Calculated properties

Compound & System & Functional & Relative energy (rutile phase = 0) [meV/atom] \\
\hline
rutile SnO2 & started as Pnnm & GGA-PBE & 0.000 \\